PBEsol gives TiMo₃ (Immm, No. 71) a mean atomic volume of 15.3 A^3/atom.